DFT results

Within r2SCAN, with HSE06's ε∞, Li4IrO4 in I4/m is found to have a total (electronic + ionic) dielectric constant of 8.5.